Calculated properties

| Compound | Space group | Functional | Calculated smallest direct gap [eV] |
|---|---|---|---|
| Li2O | P42/mnm | ωB97X | 10.00 |